With r2SCAN, we obtain for Y2Ag2GeSi (space group P-6m2) a g(EF) of 0.23 per eV per atom.
With r2SCAN, we obtain for V4IrGaC2 (space group P-6m2) a g(EF) of 0.51 per eV per atom.
With r2SCAN, we obtain for Zn5Ga2Al4 (space group C2/m) a g(EF) of 0.31 per eV per atom.
With r2SCAN, we obtain for La6Ir3Ag (space group P2_1/m) a g(EF) of 0.65 per eV per atom.
With r2SCAN, we obtain for LaAgAuSi2 (space group I-4m2) a g(EF) of 0.25 per eV per atom.
Calculations on Mg4Rh (space group Pbam) with r2SCAN yield a g(EF) of 0.40 per eV per atom.
With r2SCAN, we obtain for Pd6InO8 (space group Fm-3m) a g(EF) of 0.44 per eV per atom.
Calculations on Hf2ZrIn (space group P4/mmm) with r2SCAN yield a g(EF) of 0.75 per eV per atom.
With r2SCAN, we obtain for CeRuSi2 (space group P2_1/m) a g(EF) of 0.58 per eV per atom.
Calculations on Hf3Ni2Si3 (space group Cmcm) with r2SCAN yield a g(EF) of 0.40 per eV per atom.
Calculations on CeEuB8 (space group Cmmm) with r2SCAN yield a g(EF) of 0.31 per eV per atom.
With r2SCAN, we obtain for YSc7 (space group Fm-3m) a g(EF) of 1.08 per eV per atom.
With r2SCAN, we obtain for Zr2Pt2In (space group P4/mbm) a g(EF) of 0.44 per eV per atom.
With r2SCAN, we obtain for Zr4In (space group Imma) a g(EF) of 1.19 per eV per atom.
With r2SCAN, we obtain for Hf3Ti2Zn3 (space group Immm) a g(EF) of 0.51 per eV per atom.
Calculations on Y3CoAl3Ge2 (space group P-62m) with r2SCAN yield a g(EF) of 0.27 per eV per atom.